DFT results

According to TASK, CsSrBr3 in R-3 has a theoretical minimum direct band gap of 7.790 eV.

At the HISS level, tetragonal Fr2MgF4 (100) in I4/mmm (8.4 Å film) shows a theoretical minimum direct band gap of 7.196 eV.

At the DFT-HSE06 level, the (100) surface of CaAg2GeS4 in I222 (13.5 Å film) shows a theoretical minimum direct band gap of 1.883 eV.

In the lab, In0.8Ga0.2As (alloy, F-43m) shows a band gap of 0.51 eV (film, 300 K, direct, epitaxial single crystal on (100) GaAs, n = 1e17 to 1e18 cm-3, electroreflectance). According to HISS, tetragonal ordered In0.8Ga0.2As (100) in I-4m2 (8.5 Å film) has a theoretical minimum direct band gap of 1.704 eV.